First-principles data

compound  system  functional  remark  result
(0001) surface of wurtzite CoO bearing 5.7 bridging OH groups per square nanometre, representing cobalt native oxide  reaction RuCpEt(CO)2 → C9H9O2Ru* + H* (by C-H scission; RuCpEt(CO)2 = dicarbonyl(cyclopentadienyl)(ethyl)ruthenium), 1.40 nm² cell, gas at 10 Pa  transition-state theory on optB88-vdW//r²SCAN+rVV10  r2SCAN+rVV10 missed its lab check on sticking probabilities; a lower path may exist; this method nearly closes the oxide's gap; with estimated vibrations  log10 of the rate constant of the reaction from the adsorbed state in s⁻¹ (250 °C) 0.6
bare Ru(0001)  reaction [C3H4F3S]* + Ru(EtCp)2 → EtCp* + [C3H4F3S]Ru(EtCp) (Ru(EtCp)2 = bis(ethylcyclopentadienyl)ruthenium) at a full inhibitor layer of CF3C2H4SH (bound by CF3C2H4SH → C3H4SF3* + ½ H2; 5.7 per nm²), 1.57 nm² cell, gas at 10 Pa  transition-state theory on rev-vdW-DF2//r²SCAN+rVV10  not checked against measurements; an inhibitor lifts off the surface, over an unknown barrier; from a constrained structure, not a true saddle; includes a rearrangement of the surface; its electronic state is in doubt; the final products' energy is unknown; the top may be a constrained point on the way into the layer; with estimated vibrations  log10 of the net rate per site in s⁻¹, ignoring competing reactions (150 °C) -84.7; log10 of the net rate per site in s⁻¹, ignoring competing reactions (250 °C) -68.8; log10 of the net rate per site in s⁻¹, ignoring competing reactions (350 °C) -58.0